DFT results

formula & symmetry & case & theory & computed band gap Eg [eV] \\
\hline
cobalt gallium oxide CoGaO3 & P6_3/mmc & - & SCAN+rVV10 & 2.1 \\
TaTiCo3Cu & R3m & +1.6% uniaxial strain along [0001] & HISS+SOC & 0.0 \\